Simulation summary

r2SCAN+rVV10 run on NaTl₂GaSb₂ (No. 72) finished: net spin moment = 0.0 μ_B/atom
r²SCAN run on BaLa₂MgO₅ (No. 140) finished: net spin moment = 0.0 μ_B/atom
r²SCAN run on SrCd(SeCN)₄ (No. 2) finished: net spin moment = 0.0 μ_B/atom
r²SCAN run on tetragonal zircon BiVO₄ finished: net spin moment = 0.0 μ_B/atom
r²SCAN run on KTbGeS₄ (No. 4) (remark: 4f moments left out) finished: net spin moment = 0.0 μ_B/atom
HSE06+D3 run on Rb₂(NO₂)Cl (No. 26) finished: net spin moment = 0.0 μ_B/atom
r²SCAN run on TiVGe (No. 139) finished: net spin moment = 0.0 μ_B/atom
r2SCAN+rVV10 run on K₄Si₃B₃O₁₂Cl (No. 218) finished: net spin moment = 0.0 μ_B/atom